First-principles data

formula  space group  case  functional  remark  bulk modulus [GPa]
TaLi3SSe3  R3m, No. 160  -  PBEsol  -  10
TiAg2Al5  I4/mmm  on the lattice of TiCo2Al5  PBEsol  -  213
SnIn2Cu2Sb  R3m, No. 160  constrained to the Au2In2SnSb lattice  r2SCAN  -  34
Ti2InAl  P4/mmm  -  MACE-MPA-0 (machine-learned potential)  -  110
TaFeNi2  Amm2  -  EAM (force field)  -  208
Al3PtCo2  P4/mmm, No. 123  -  LDA  -  206
In4GeSb2Te  I-42m, No. 121  -  PBEsol  -  42
Ga2Ni2ScSr  P-3m1, No. 164  constrained to the SrScPt2Ga2 lattice  r2SCAN  doubtful: a control may not isolate what it is meant to, or may not be quite as described  52